First-principles data

A surface In atom (bonded to 4 O, and to N of the adsorbate; 1.1 Å below the adsorbate-free surface's top heavy atom) beside intact adsorbed Zr(NMe2)4 on pristine surface of amorphous InGaZnO4 (areal coverage of 0.86 per square nanometer) was studied in r2SCAN ΔSCF on r2SCAN+rVV10 geometries (remark: its lab check passed, but had no case like this; one small patch, and a learned potential made the glass; partly dissociated, with a bond stretched by over 18%; its calibration, in a metal, may not carry over), where its In 3d5/2 core-electron binding energy (CEBE) from the adsorbate-free substrate's vacuum level on a scale anchored to one measured line equals 450.18 eV.
An In atom (in C2H8HfInO3; bonded to 2 C and 2 O) of the adsorbed product of the step Hf-O-H* + InMe3 → Hf-O-InMe2* + CH4 (earlier: HfCl4 binds at O-H and loses Cl as HCl, then H2O replaces the grafted group's Cl with OH, releasing HCl (three times)) on α-cristobalite SiO2(101) surface with 4.9 single silanol groups per nm² (areal coverage of 0.61 per square nanometer) was studied in r2SCAN ΔSCF on r2SCAN+rVV10 geometries (remark: its lab check passed, but had no case like this; its calibration, in a metal, may not carry over; the product may have lower forms), where its In 3d5/2 core-electron binding energy (CEBE) from the adsorbate-free substrate's vacuum level on a scale anchored to one measured line equals 450.55 eV.
Within PBEsol ΔSCF on r2SCAN+rVV10 geometries, an In atom (in CH3In; bonded to C, and to 3 O of the surface) of reacted InMe3 (split into CH3In (on O) and 2 × CH3 (on Al)) on bare (0001) surface of α-Al2O3 (areal coverage of 0.73 per square nanometer) (remark: its lab check passed, but had no case like this; its calibration, in a metal, may not carry over; other products may be lower) is found to have an In 3d5/2 core-electron binding energy (CEBE) from the adsorbate-free substrate's vacuum level on a scale anchored to one measured line of 450.18 eV.
An In atom (bonded to 3 Ru of the surface) of reacted InCl3 (split into In (on Ru) and 3 × Cl (on Ru)) on Ru(0001), with a quarter layer of O in hcp hollows (2×2) (coverage 0.99 per nm²) was studied in r2SCAN ΔSCF on r2SCAN+rVV10 geometries (remark: its lab check passed, but had no case like this; its calibration, in a metal, may not carry over; other products may be lower), where its In 3d5/2 core-electron binding energy (CEBE) from E_F on a scale anchored to one measured line equals 443.95 eV.
A surface In atom (bonded to 3 O and 3 F; 1.9 Å below the surface's top heavy atom; one of 3 alike) of fluorinated (111) face of bixbyite-structured In2O3 carrying 10.1 fluorine atoms per square nanometer was studied in PBEsol ΔSCF on r2SCAN+rVV10 geometries (remark: its lab check passed, but had no case like this; one of several forms of this termination; its calibration, in a metal, may not carry over), where its In 3d5/2 binding energy (referenced to the vacuum level, calibrated to one measured line) equals 451.15 eV.
Within r2SCAN ΔSCF on r2SCAN+rVV10 geometries, an In atom (in C2H6In; bonded to 2 C, and to 3 Rh of the surface) of the adsorbed product of the step InMe3 → InMe2* + Me* on clean Rh(111) (areal coverage of 1.01 per square nanometer) (remark: its lab check passed, but had no case like this; its calibration, in a metal, may not carry over; the product may have lower forms) is found to have an In 3d5/2 core-electron binding energy (CEBE) from E_F on a scale anchored to one measured line of 443.32 eV.
Within PBEsol ΔSCF on r2SCAN+rVV10 geometries, a surface In atom (bonded to 3 P, and to Cl of the adsorbate; 0.3 Å below the adsorbate-free surface's top heavy atom) beside the adsorbed product of the step MoO2Cl2 → MoO2Cl* + Cl* on bare (110) face of InP (areal coverage of 0.68 per square nanometer) (remark: its lab check passed, but had no case like this; its calibration, in a metal, may not carry over; the product may have lower forms) is found to have an In 3d5/2 core-electron binding energy (CEBE) from the adsorbate-free substrate's vacuum level on a scale anchored to one measured line of 449.26 eV.
Within PBEsol ΔSCF on r2SCAN+rVV10 geometries, an In atom (in CH3In; bonded to C, and to N and Ga of the surface) of reacted InMe3 (split into CH3In (on Ga and N), CH3 (on N) and CH3 (on Ga)) on bare (10-10) face of GaN (areal coverage of 1.01 per square nanometer) (remark: its lab check passed, but had no case like this; its calibration, in a metal, may not carry over; other products may be lower) is found to have an In 3d5/2 core-electron binding energy (CEBE) from the adsorbate-free substrate's vacuum level on a scale anchored to one measured line of 449.88 eV.
An In atom (bonded to 3 C, and to O of the surface) of intact adsorbed InMe3 on bare (100) face of MgO (areal coverage of 0.71 per square nanometer) was studied in PBEsol ΔSCF on r2SCAN+rVV10 geometries (remark: its lab check passed, but had no case like this; its calibration, in a metal, may not carry over), where its In 3d5/2 core-electron binding energy (CEBE) from the adsorbate-free substrate's vacuum level on a scale anchored to one measured line equals 448.46 eV.
Within RPBE ΔSCF on r2SCAN+rVV10 geometries, an In atom (in ClIn; bonded to Cl, and to 3 Cu of the surface) of reacted InCl3 (split into ClIn (on Cu) and 2 × Cl (on Cu)) on clean Cu(111) (areal coverage of 1.14 per square nanometer) (remark: its lab check passed, but had no case like this; its calibration, in a metal, may not carry over; other products may be lower) is found to have an In 3d5/2 core-electron binding energy (CEBE) from E_F on a scale anchored to one measured line of 444.32 eV.
An In atom (in Cl2In; bonded to 2 Cl, and to Co and 2 Si of the surface) of reacted InCl3 (split into Cl2In (on Co and Si) and Cl (on Co and Si)) on Si-terminated bare CoSi2(111) surface (outermost trilayer Si-Co-Si) (areal coverage of 0.91 per square nanometer) was studied in PBEsol ΔSCF on r2SCAN+rVV10 geometries (remark: its lab check passed, but had no case like this; its calibration, in a metal, may not carry over; other products may be lower), where its In 3d5/2 core-electron binding energy (CEBE) from E_F on a scale anchored to one measured line equals 444.54 eV.
Within PBEsol ΔSCF on r2SCAN+rVV10 geometries, an In atom (bonded to 5 C) of gaseous (cyclopentadienyl)indium (InCp) (isolated molecule) (remark: its lab check passed, but lacked some of these elements; its calibration, in a metal, may not carry over) is found to have an In 3d5/2 binding energy (referenced to the vacuum level, calibrated to one measured line) of 450.65 eV.